DFT results

* the aqueous cleavage of the Si-Si bond of SiH2(SiH3)-SiH3 (a cluster model of silicon) by HF, 1 further explicit water, etchant at 1 mol/L, associative path: ωB97M-V/C-PCM//B3LYP-D4 (remark: this method missed its lab check; a structure keeps a stray imaginary mode) Gibbs energy of the intermediate relative to the separated reactants (adduct, 25 °C) 157.8 kJ/mol
* the aqueous oxidation of the Ge-Si bond of Ge(GeH3)(SiH3)(OH)-SiH3 (a cluster model of SiGe) by peracetic acid, 3 further explicit waters, etchant at 1 mol/L, multistep oxidation: r²SCAN-D4/SMD//B3LYP-D4 (remark: this method missed its lab check) Gibbs energy of the intermediate relative to the separated reactants (with the bond whole, 25 °C) 46.0 kJ/mol, Gibbs energy of the second transition state relative to the separated reactants (Ge-O forms, Ge-Si breaks and O-O breaks, 25 °C) 34.3 kJ/mol
* bond-cleaving attack of HF, accompanied by H<sub>3</sub>PO<sub>4</sub>, on the Si–N bond of the Si3N4 cluster model Si(OH)<sub>3</sub>-NHSiH<sub>3</sub> in water, 3 further explicit waters, etchant at 1 mol/L, its parts already together, associative path: LC-ωPBE-D3(BJ)/SMD//B3LYP-D4 (remark: this method missed its lab check) Gibbs energy of the intermediate relative to the separated reactants (adduct, 25 °C) -20.8 kJ/mol
* aqueous cleavage of the Sn-O bond of Sn(CH3)(OH)2-OSn(OH)2CH3 (a cluster model of a tin-oxo resist) by HF with H3O⁺, 3 further explicit waters, etchant at 1 mol/L, its parts already together, a path on which the metal first binds the new group: ωB97M-V/SMD//B3LYP-D4 (remark: this method missed its lab check; includes the metal's uptake of water; the metal may hold too few waters; forms with a further bridge, which can be much lower, were left out) Gibbs energy of the intermediate relative to the separated reactants (with the bond whole and a new group other than water on the metal, 25 °C) -97.3 kJ/mol, Gibbs energy of the second transition state relative to the separated reactants (Sn-O breaks and H transfer, 25 °C) -63.4 kJ/mol, Gibbs energy of the product complex relative to the separated reactants (25 °C) -82.0 kJ/mol
* the aqueous oxidation of the Ga-P bond of Ga(OH)2(H2O)-PH2 (a cluster model of GaP) by Cl2, 3 further explicit waters, etchant at 1 mol/L, multistep oxidation: ωB97M-V/C-PCM//B3LYP-D4 (remark: this method missed its lab check; includes the metal's uptake of water; the metal may hold too few waters) Gibbs energy of the intermediate relative to the separated reactants (with the bond whole and no new group other than water on the metal after the oxidant has split, 25 °C) -234.5 kJ/mol